[PBEsol] Ga₂Al₂SbPAs₂ (C2, monoclinic): energy relative to the ordered Fmm2 structure = 8.694 meV atom⁻¹
[AM05] Ga₄TeSeS₂ (Ama2, orthorhombic) (remark: doubtful: it includes the strain energy of another functional's geometry): energy relative to the ordered Fmm2 structure = -2.089 meV atom⁻¹
[RPBE] Na₃PS₂Se₂ (Cc, monoclinic), P1 order (remark: doubtful: it includes the strain energy of another functional's geometry): energy relative to the ordered Fmm2 structure = 1.861 meV atom⁻¹
[PBEsol] Tl₂Ga₂SeTe₃ (Pma2, orthorhombic): energy relative to the ordered Fmm2 structure = 0.515 meV atom⁻¹
[PET-OMat-S+D3(BJ) (machine-learned potential)] Cs₂AgAuI₃Cl₃ (Amm2, orthorhombic), Amm2 order with 33% unlike pairs: energy relative to the ordered Fmm2 structure = -3.147 meV atom⁻¹
[PBEsol] InGaAl₂As₂Sb₂ (Cc, monoclinic) (remark: doubtful: it includes the strain energy of another functional's geometry): energy relative to the ordered Fmm2 structure = -4.312 meV atom⁻¹